Formula & Space group & Case & Theory & Result & expt. \\
\hline
Mg4Sn3GeP8 & P1 & - & HSE06 & D$_{calc}$ 3.315 g cm⁻³; ⟨d$_{NN}$⟩ 2.456 angstrom; length of lattice vector a 6.676 angstrom; b 7.023 angstrom; unit cell dimension c 8.268 angstrom; average distance from the P site to its 4 nearest neighbors 2.508 angstrom & - \\
tetragonal Hf$_{3}$ZrH$_{8}$ & I4/mmm & - & r²SCAN & D$_{calc}$ 10.09 g cm⁻³; ⟨d$_{NN}$⟩ 2.037 angstrom; length of lattice vector a 4.913 angstrom; unit cell dimension c 8.652 angstrom; mean separation ⟨d⟩ between zirconium and its 8 closest neighbors 2.073 angstrom; mean separation ⟨d⟩ between hafnium and its 8 closest neighbors 2.037 angstrom & - \\
hexagonal WVRu$_{6}$ & P$\bar{6}$m2 & - & r²SCAN & D$_{calc}$ 12.68 g cm⁻³; ⟨d$_{NN}$⟩ 2.652 angstrom; length of lattice vector a 5.446 angstrom; unit cell dimension c 4.287 angstrom; average distance from the V site to its 12 nearest neighbors 2.680 angstrom & - \\
orthorhombic Y$_{2}$InSbO$_{7}$ & Ama2 & - & r²SCAN & D$_{calc}$ 6.176 g cm⁻³; ⟨d$_{NN}$⟩ 2.059 angstrom; length of lattice vector a 7.465 angstrom; b 10.40 angstrom; unit cell dimension c 7.289 angstrom; average distance from the Sb site to its 6 nearest neighbors 1.972 angstrom & - \\
NbV3C4 & Pmmm & - & r²SCAN & D$_{calc}$ 6.375 g cm⁻³; ⟨d$_{NN}$⟩ 2.085 angstrom; length of lattice vector a 3.005 angstrom; b 4.244 angstrom; unit cell dimension c 6.001 angstrom; average distance from the V site to its 6 nearest neighbors 2.111 angstrom & - \\
alpha′-CoFe & - & ε$_{biax}$ = -1.2% in the (110) plane & r²SCAN & D$_{calc}$ 8.482 g cm⁻³; ⟨d$_{NN}$⟩ 2.428 angstrom; minimum first-shell distance around Co 2.428 angstrom; maximum first-shell bond length around cobalt 2.460 angstrom; out-of-plane strain normal to (110) 0.719 % & unstrained CoFe (wairauite, Pm-3m): density = 8.23 g/cm³ (calculated from X-ray cell) \\
LuHfSbO6 & P312 & - & r²SCAN & D$_{calc}$ 8.201 g cm⁻³; ⟨d$_{NN}$⟩ 2.033 angstrom; length of lattice vector a 5.315 angstrom; unit cell dimension c 4.727 angstrom; average distance from the Lu site to its 6 nearest neighbors 2.264 angstrom & - \\
orthorhombic Nb$_{4}$Cu & Fmmm & - & r²SCAN & D$_{calc}$ 8.601 g cm⁻³; ⟨d$_{NN}$⟩ 2.714 angstrom; length of lattice vector a 3.424 angstrom; b 4.310 angstrom; unit cell dimension c 22.77 angstrom; average distance from the Cu site to its 12 nearest neighbors 2.811 angstrom & - \\